## amorphous 2:1:1 indium-gallium-zinc oxide, Zn atom (bonded to 4 O; to 5 O without the defect; 3.02 Å from the defect) at interstitial H (charge -1; as a hydroxyl; nearest metals Zn at 2.4 Å, Zn at 2.4 Å, Ga at 2.8 Å, In at 2.9 Å and Ga at 3.0 Å)
DFT (r2SCAN) results
remark: such values missed their lab check; a learned potential made the glass; it may ionize in a larger cell; metals trap two of the electrons, and in HSE06 such forms are almost never as stable as charge +1
⁶⁷Zn quadrupole coupling constant (C_Q): -19.2 MHz
ηQ: 0.11

## the reaction CHCHCHCHC* → CCHCHCHC* + H* on Pt(111)
optB88-vdW//rev-vdW-DF2 results
remark: the same calculation in rev-vdW-DF2 missed its lab check
activation energy from the adsorbed reactant: 0.63 eV

## amorphous InGaZnO4 slab bearing 6.9 OH per square nanometer of surface, band of the Zn-O stretch of O bonded to two Ga and two Zn (mixed with the Zn-C stretch of CH2 bonded to C and Zn; one mode per cell) at the reacting site after the step O-H* + ZnEt2 → O-ZnEt* + C2H6, lateral cell size 1.2 nm²
rev-vdW-DF2 results
remark: one small patch, and a learned potential made the glass; the product may have lower forms
average interatomic distance in the bonds that stretch: 1.939 Å

## reaction Cu(hfac)* + H* → Cu* + Hhfac* on Al/Cu-terminated θ-CuAl2(101), Hhfac: hexafluoroacetylacetone (enol), hfac: hexafluoroacetylacetonate
rev-vdW-DF2 results
remark: this method missed its lab check; the saddle is only one stage's, and another may be higher; a lower path, on which other bonds change too, may exist; the barrier may be far too high, as the path may not begin at the reactant's lowest pose; DFT didn't follow the whole path
activation barrier with respect to the separately adsorbed reactants: 2.04 eV

## m-HfO2, Zr_{Hf}-Zr_{Hf} pair, charge -1, spin 1/2, about C1 symmetry, nucleus: Zr with 7 O at 2.10 to 2.27 Å, part of the defect, 3.29 Å from the atom with the most spin
hybrid DFT (HSE06) results
remark: hardly checked against measurements for such a metal; much of the isotropic part may be the PAW potential's error; the isotropic part is numerically unsure by about 3 MHz; the orbital term is left out, and may be large; the isotropic part lacks core polarization
smallest-magnitude principal value of the ⁹¹Zr hyperfine tensor: 23.1 MHz
intermediate-magnitude principal value of the ⁹¹Zr hyperfine tensor: 49.2 MHz
⁹¹Zr hyperfine interaction tensor eigenvalue of greatest magnitude: 54.5 MHz

## C interstitial close to the Si(001)/Si4O5N2 interface, 0.7 Å into the Si from interface 2, bonded to 1 H + 3 Si at charge +2, bonded to 3 Si at charge -2
TASK results
remark: one site in one model; one charge is only metastable; includes a wider rearrangement of the stack; its rebonding leaves an atom further out short of a bond; not converged with the cell's size; the same calculation in HSE06 missed its lab check
Et − Ev (-1/-2), Si: 1.30 eV

## near-interface interstitial H atom in the Al2O3-on-In0.5Ga0.5As(110) stack, 0.2 Å into the amorphous Al2O3 from interface 2, the lower (110) face of In0.5Ga0.5As against Al2O3, bonded to 1 As at charge +1, bonded to 1 Al + 1 Ga at charge -1
DFT (r2SCAN) results
remark: one site in one model; one charge is only metastable; includes a wider rearrangement of the stack; the H stays a proton, with its electrons on the stack's own atoms; the same calculation in HSE06 missed its lab check
Fermi level position above the In0.5Ga0.5As VBM where the stable charge state changes between 0 and -1: -0.24 eV

## bare hexagonal La2O3(0001), N atom (bonded to 2 C and Si, and to La of the surface; one of 2 alike) of intact adsorbed SiMe2(NMe2)2, coverage 0.83 per nm²
HSE06 ΔSCF on r²SCAN+rVV10 geometries results
remark: its lab check passed, but had no case like this; a little less sure, as it converged slowly
N 1s BE (vs. E_vac of the adsorbate-free surface, one-point calibration to experiment): 402.09 eV